formula, space group, system, functional, remark, result
Ti2V5W5, P3m1, "Mn substituting for V (next to 2 Ti, 3 V and 9 W), 1 in 15", DFT-HSE06, -, density of states within about 0.4 eV of the Fermi level 0.857 states/eV per atom
MgLa2Y, C2/m, -, DFT-PBEsol, -, density of states within about 0.4 eV of the Fermi level 1.203 states/eV per atom
Y8GaSb3Te4, R-3m, -, vdW-DF3-opt2, -, density of states within about 0.4 eV of the Fermi level 0.323 states/eV per atom
ordered MgRh2Sn0.5Ge0.5, P4/mmm, "neutral O interstitial defect (O_i), 32-atom cell", DFT-PBEsol, -, density of states within about 0.4 eV of the Fermi level 0.320 states/eV per atom
YScNb3C4, Cm, -, DFT-r2SCAN, -, density of states within about 0.4 eV of the Fermi level 0.322 states/eV per atom; energy of mixing from Sc2Nb3C4 and Y2Nb3C4 in the C2/m structure 11.26 meV/atom
Pt3Al, P4/mbm, "Li incorporated on the Al sublattice (Li_Al), 1 in 8", r²SCAN+SOC, -, density of states within about 0.4 eV of the Fermi level 0.558 states/eV per atom
ScV2AlO6, R3, "neutral Sc on the Al site (Sc_Al), 40-atom cell", DFT-r2SCAN, "doubtful: the run may have ended in a false, metastable or unconverged electronic or spin state", density of states within about 0.4 eV of the Fermi level 0.277 states/eV per atom; spin polarisation near the Fermi level 100 %
Ca2Ru2O7, I41/amd, "Cl incorporated on the O sublattice (Cl_O) (next to 4 Ca), 1 in 28", DFT-PBEsol, -, density of states within about 0.4 eV of the Fermi level 0.533 states/eV per atom